Task: estimate the MACE-MPA-0 (machine-learned potential) result for a sheet of molybdenum tungsten telluride MoWTe4.
Answer: heat of formation -0.22 eV per atom

Q: What does DFT (PBE) give for the iron cobalt boride Fe3Co5B4 (space group Amm2)?
A: The heat of formation is -0.27 eV per atom.

Q: What does DFT (PBE) give for the lead titanium tin oxide Pb2TiSnO6 (space group P4/mmm)?
A: The G_H is 81.00 GPa, the VRH Young's modulus is 205.9 GPa, the elastic constant C11 is 249.1 GPa, the elastic constant C12 is 97.19 GPa and the elastic constant C13 is 98.21 GPa.

Q: What does r2SCAN meta-GGA give for bct tin (space group I4/mmm) (biaxially strained by -1.2% in the (110) plane) (remark: doubtful)?
A: The energy difference ΔE with respect to the unstrained lattice is 1.011 meV atom⁻¹.

Task: estimate the LAK result for the niobium nitride Nb5N6 (space group P6_3/mcm) (remark: doubtful: it includes the strain energy of another functional's geometry).
Answer: heat of formation -1.24 eV per atom

Task: estimate the DFT (PBEsol) result for NbSi7C8 (space group P3m1) (+3% biaxial strain in the (0001) plane).
Answer: out-of-plane strain ε_⊥ for the (0001) orientation -0.792 %

Q: What does DFT (PBE) give for KSc2AgS4 (space group P2/m)?
A: The electron effective mass m* is 0.70 m_0.

Task: estimate the DFT-LDA result for zinc blende magnesium telluride.
Answer: isotropic Poisson ratio (VRH) 0.357, polycrystalline longitudinal sound velocity 3.753 km s⁻¹, transverse wave speed c_T in a polycrystalline solid 1.768 km s⁻¹ and Debye temperature (elastic) 186.1 K

Task: estimate the DFT-LDA result for In6Ga2Se5S3 (space group Pm) (-0.8% biaxial strain in the (001) plane).
Answer: mean atomic volume 26.1 Å³/atom

Task: estimate the r2SCAN meta-GGA result for CNTa2W2 (space group P2/m).
Answer: heat of formation -0.43 eV per atom

Task: estimate the PBE+U result for the barium copper vanadium fluoride BaCuVF7 (space group C2).
Answer: maximum local spin moment 1.870 μ_B

Task: estimate the r2SCAN meta-GGA result for the lead iron tantalum oxide Pb4FeTaO8 (space group Cmmm).
Answer: total magnetic moment per atom 0.36 Bohr magnetons per atom

Q: What does r2SCAN meta-GGA give for a sheet of Sn6MgZnO8 (remark: doubtful)?
A: The electron affinity is 2.05 eV.

Q: What does PET-OMat-S (machine-learned potential) give for the lead germanide PbGe (space group F-43m)?
A: The mean atomic volume is 33.5 Å³/atom.

Task: estimate the DFT (PBEsol) result for intermetallic PdNi (space group R-3m).
Answer: mean atomic volume 12.7 Å³/atom

Q: What does r²SCAN+D3(BJ) give for the niobium tungsten molybdenum selenide Nb2WMoSe8 (space group Pmm2)?
A: The lattice parameter a is 3.378 Å, the unit-cell edge length b is 12.87 Å, the c-axis lattice parameter is 5.855 Å, the ρ is 7.160 g/cm³, the average nearest-neighbor distance is 2.544 Å and the minimum first-shell coordination distance d_min of Se is 2.525 Å.

Task: estimate the DFT-LDA result for Co7Ge2Si2 (space group P3m1).
Answer: total magnetic moment per atom 0.10 Bohr magnetons per atom

Task: estimate the HSE06@PBE result for a sheet of CaH2O2 (+1.5% biaxial strain in its plane).
Answer: theoretical smallest valence-to-conduction band gap at the same k-point 5.354 eV

Q: What does r²SCAN+D3(BJ) give for S2Se2SnZr (space group Cm) (biaxially strained by +1.2% in the (100) plane)?
A: The energy difference ΔE with respect to the unstrained lattice is 2.806 meV atom⁻¹ and the direction-averaged in-plane stress σ_ip (positive for tension) is 1.506 GPa.

Q: What does r2SCAN meta-GGA give for C4Ge2Si5Sn (space group Cm) (biaxially strained by +2.25% in the (010) plane)?
A: The first-shell Si bond distance (max.) is 2.303 Å and the out-of-plane strain ε_⊥ for the (010) orientation is -1.466 %.

Task: estimate the PBE+D3(BJ) result for HfO2 (space group P42/nmc).
Answer: theoretical smallest valence-to-conduction band gap at the same k-point 4.740 eV
Experimentally, HfO2 (phase not stated) has a smallest direct gap of 5.9 eV.

Task: estimate the SevenNet-0 (machine-learned potential) result for NiSe (nickel selenide) (space group Fm-3m) (at p = 3 GPa).
Answer: bulk elastic modulus 112 GPa

Task: estimate the PBE+U result for the calcium chromium tungsten oxide Ca4Cr6WO16 (space group C2).
Answer: lattice parameter a 13.09 Å, unit-cell edge length b 10.44 Å, c-axis lattice parameter 9.283 Å and angle between the a and c axes of the conventional cell 134.1 deg

Q: What does GFN1-xTB (tight binding) give for As6BGa5 (space group P3m1)?
A: The mean atomic volume is 22.2 Å³/atom.

Task: estimate the DFT (PBEsol) result for Cu2CdSnO4 (space group P-3m1) (+3.6% biaxial strain in the (0001) plane) (remark: doubtful).
Answer: total magnetic moment per atom 0.08 Bohr magnetons per atom

Task: estimate the PET-MAD-S 1.6+D3(BJ) (machine-learned potential) result for InGa7Sb8 (space group P3m1).
Answer: G_H 28.75 GPa, VRH Young's modulus 72.38 GPa, elastic constant C11 91.96 GPa, elastic constant C12 33.24 GPa, elastic constant C13 22.61 GPa and elastic constant C33 109.4 GPa

Q: What does DFT (PBE) give for HfO6PbSrTi (space group Pmmm)?
A: The electron effective mass m* is 0.77 m_0.

Q: What does MACE-MPA-0 (machine-learned potential) give for B20 GeRu (space group P2_13) (at p = 4 GPa)?
A: The mean atomic volume is 14.3 Å³/atom.

Q: What does r2SCAN meta-GGA give for AgCl6CsRbSb (space group F-43m)?
A: The harmonic average of the effective mass of holes over crystal directions is 0.396 m_0.

Q: What does LAK give for the indium gallium antimonide InGaSb2 (space group P4/mmm)?
A: The density of states within about 0.2 eV of the Fermi energy is 0.442 states/eV per atom and the average electron speed at the Fermi level is 9.781 10⁵ m/s.

Q: What does DFT (PBE) give for CoCuSi2 (space group Pmc21) (+1.5% biaxial strain in the (001) plane)?
A: The theoretical band-gap energy is 0.00 eV.

Task: estimate the MACE-MPA-0 (machine-learned potential) result for CuGaBS4 (space group I-4) (remark: without LO-TO splitting).
Answer: top zone-centre optical mode 544 cm-1